Calculations on Ge3Si (space group P-4m2) (+1.5% shear strain between [100] and [001]) with PBEsol (remark: without LO-TO splitting) yield a maximum zone-center phonon frequency (no LO-TO splitting) of 397 cm^-1.

With MACE-MPA-0 (machine-learned potential), we obtain for Pb2ZrHfO6 (space group R3m) (remark: without LO-TO splitting) a maximum zone-center phonon frequency (no LO-TO splitting) of 755 cm^-1.